According to DFT (LDA), Ca3Mn2O7 (Cmcm) (-2.4% biaxial strain in the (001) plane) has a magnetic moment of 0.50 μ_B/atom.

At the DFT-PBE level, half-Heusler DyPtBi shows a magnetic moment of 1.68 μ_B/atom.